{"compound": "diamond-cubic Ge", "space_group": "Fd-3m", "system": "interstitial As, charge -1, no free-carrier scattering, 1e20 defects/cm³, 300 K, relaxation-time approximation", "method": "r2SCAN + T-matrix and Boltzmann transport", "remark": "this method missed its lab check on dopants that give free carriers; rough, as an atom is too loosely held to be harmonic", "phonon frequency at 50% cumulative lattice thermal conductivity [THz]": 0.86, "phonon mean-free-path threshold below which 50% of heat conduction occurs [nm]": 870}
{"compound": "alpha-Al2O3", "space_group": "R-3c", "system": "Mn on Al's site, charge -1, 5 unpaired electrons, no free-carrier scattering, 1e20 defects/cm³, 300 K, relaxation-time approximation", "method": "PBEsol (partly with r2SCAN force constants) + T-matrix and Boltzmann transport", "remark": "the same calculation in r2SCAN missed its lab check on dopants that give free carriers; the defect's scattering is probably a little low; leaves out scattering by the defect's spin or reorientation", "phonon frequency at 50% cumulative lattice thermal conductivity [THz]": 4.1, "phonon mean-free-path threshold below which 50% of heat conduction occurs [nm]": 47}
{"compound": "InAs", "system": "silicon at the indium position (Si_In), +1 charge state, 1 × 10²⁰ defects per cm³, at 300 K within the relaxation time approximation, excluding scattering by free carriers", "method": "HSE06 (partly with r2SCAN force constants) + T-matrix and Boltzmann transport", "remark": "the same calculation in r2SCAN missed its lab check on dopants that give free carriers; the defect's scattering is probably a little low", "phonon frequency at 50% cumulative lattice thermal conductivity [THz]": 1.0, "phonon mean-free-path threshold below which 50% of heat conduction occurs [nm]": 440}
{"compound": "cubic BAs", "space_group": "F-43m", "system": "Se on As's site, charge +1, no free-carrier scattering, 1e20 defects/cm³, 300 K, relaxation-time approximation", "method": "r2SCAN + T-matrix and Boltzmann transport", "remark": "this method missed its lab check on dopants that give free carriers", "phonon frequency at 50% cumulative lattice thermal conductivity [THz]": 5.1, "phonon mean-free-path threshold below which 50% of heat conduction occurs [nm]": 540}
{"compound": "3C-SiC", "system": "tantalum at the carbon position (Ta_C), q = +3, Ta relaxed off-site to a vacancy–interstitial-like geometry, no electron–phonon scattering, defect density 1e20 cm⁻³, T = 300 K, relaxation time approximation", "method": "PBEsol (partly with r2SCAN force constants) + T-matrix and Boltzmann transport", "remark": "the same calculation in r2SCAN missed its lab check on dopants that give free carriers; the defect's scattering is probably a little low; may not be converged in the phonon mesh", "phonon frequency at 50% cumulative lattice thermal conductivity [THz]": 1.8, "phonon mean-free-path threshold below which 50% of heat conduction occurs [nm]": 1400}
{"compound": "MgO", "system": "hydrogen interstitial (H_i), +1 charge state, 1 × 10²⁰ defects per cm³, at 300 K within the relaxation time approximation, excluding scattering by free carriers", "method": "r2SCAN + T-matrix and Boltzmann transport", "remark": "this method missed its lab check on dopants that give free carriers; the defect's scattering is probably a little low", "phonon frequency at 50% cumulative lattice thermal conductivity [THz]": 6.2, "phonon mean-free-path threshold below which 50% of heat conduction occurs [nm]": 28}
{"compound": "cubic diamond (C)", "system": "calcium substitutional (Ca_C), 1 × 10²⁰ cm⁻³ defects in the -1 charge state, 1 unpaired electron each, at 300 K in the relaxation time approximation, excluding scattering by free carriers", "method": "r2SCAN + T-matrix and Boltzmann transport", "remark": "this method missed its lab check on dopants that give free carriers; leaves out scattering by the defect's spin or reorientation", "phonon frequency at 50% cumulative lattice thermal conductivity [THz]": 10, "phonon mean-free-path threshold below which 50% of heat conduction occurs [nm]": 140}
{"compound": "wurtzite BeO", "space_group": "P63mc", "system": "interstitial F, charge -1, no free-carrier scattering, 1e20 defects/cm³, 300 K, relaxation-time approximation", "method": "PBEsol (partly with r2SCAN force constants) + T-matrix and Boltzmann transport", "remark": "the same calculation in r2SCAN missed its lab check on dopants that give free carriers; the defect's scattering is probably a little low", "phonon frequency at 50% cumulative lattice thermal conductivity [THz]": 6.0, "phonon mean-free-path threshold below which 50% of heat conduction occurs [nm]": 74}
{"compound": "InP", "system": "carbon at the indium position (C_In), 1×10²⁰ cm⁻³ neutral defects, each with 1 unpaired electron and carbon relaxed off-center, at 300 K in the relaxation time approximation", "method": "HSE06 (partly with r2SCAN force constants) + T-matrix and Boltzmann transport", "remark": "the same calculation in r2SCAN missed its lab check; leaves out scattering by the defect's spin or reorientation", "phonon frequency at 50% cumulative lattice thermal conductivity [THz]": 0.97, "phonon mean-free-path threshold below which 50% of heat conduction occurs [nm]": 590}
{"compound": "B3 AlP", "system": "sodium at the aluminum position (Na_Al), -2 charge state, 1 × 10²⁰ defects per cm³, at 300 K within the relaxation time approximation, excluding scattering by free carriers", "method": "HSE06 (partly with r2SCAN force constants) + T-matrix and Boltzmann transport", "remark": "the same calculation in r2SCAN missed its lab check on dopants that give free carriers; the defect's scattering is probably a little low", "phonon frequency at 50% cumulative lattice thermal conductivity [THz]": 2.3, "phonon mean-free-path threshold below which 50% of heat conduction occurs [nm]": 140}
{"compound": "AlN", "system": "iridium at the aluminum position (Ir_Al), +2 charge state, 1 × 10²⁰ defects per cm³, at 300 K within the relaxation time approximation, excluding scattering by free carriers", "method": "r2SCAN + T-matrix and Boltzmann transport", "remark": "this method missed its lab check on dopants that give free carriers; the defect's scattering is probably a little low", "phonon frequency at 50% cumulative lattice thermal conductivity [THz]": 6.7, "phonon mean-free-path threshold below which 50% of heat conduction occurs [nm]": 50}
{"compound": "AlAs", "system": "hydrogen at the arsenic position (H_As), 1×10²⁰ cm⁻³ neutral defects, hydrogen relaxed off-site into a vacancy–interstitial-like configuration, at 300 K in the relaxation time approximation", "method": "PBEsol (partly with r2SCAN force constants) + T-matrix and Boltzmann transport", "remark": "the same calculation in r2SCAN missed its lab check", "phonon frequency at 50% cumulative lattice thermal conductivity [THz]": 1.3, "phonon mean-free-path threshold below which 50% of heat conduction occurs [nm]": 230}
{"compound": "GaN", "system": "molybdenum at the gallium position (Mo_Ga), defect density 1e20 cm-3, +1 charge state, 2 unpaired spins, 300 K, BTE-RTA, electron-phonon scattering not included", "method": "r2SCAN + T-matrix and Boltzmann transport", "remark": "this method missed its lab check on dopants that give free carriers; the defect's scattering is probably a little low; leaves out scattering by the defect's spin or reorientation", "phonon frequency at 50% cumulative lattice thermal conductivity [THz]": 2.4, "phonon mean-free-path threshold below which 50% of heat conduction occurs [nm]": 590}
{"compound": "zinc-blende BP", "space_group": "No. 216", "system": "sodium interstitial (Na_i), +1 charge state, 1 × 10²⁰ defects per cm³, at 300 K within the relaxation time approximation, excluding scattering by free carriers", "method": "PBEsol (partly with r2SCAN force constants) + T-matrix and Boltzmann transport", "remark": "the same calculation in r2SCAN missed its lab check on dopants that give free carriers", "phonon frequency at 50% cumulative lattice thermal conductivity [THz]": 3.7, "phonon mean-free-path threshold below which 50% of heat conduction occurs [nm]": 880}
{"compound": "ZnInGaO4", "space_group": "No. 160", "system": "iron interstitial (Fe_i), modeled as ordered, 1 x 10^20 defects per cm^3 of charge +3 and 5 unpaired spins, ignoring phonon scattering by free carriers, within the RTA at 300 K", "method": "PBEsol (partly with r2SCAN force constants) + T-matrix and Boltzmann transport", "remark": "the same calculation in r2SCAN missed its lab check on dopants that give free carriers; the defect's scattering is probably a little low; leaves out scattering by the defect's spin or reorientation; the real, disordered material conducts heat much less well", "phonon frequency at 50% cumulative lattice thermal conductivity [THz]": 1.2, "phonon mean-free-path threshold below which 50% of heat conduction occurs [nm]": 390}
{"compound": "zinc-blende Ge0.5Si0.5", "space_group": "No. 216", "system": "beryllium at the germanium position (Be_Ge), ordered structure, -2 charge state, defect concentration 1×10²⁰ cm⁻³, 300 K, RTA, electron-phonon scattering neglected", "method": "r2SCAN + T-matrix and Boltzmann transport", "remark": "this method missed its lab check on dopants that give free carriers; the real, disordered material conducts heat much less well", "phonon frequency at 50% cumulative lattice thermal conductivity [THz]": 1.8, "phonon mean-free-path threshold below which 50% of heat conduction occurs [nm]": 790}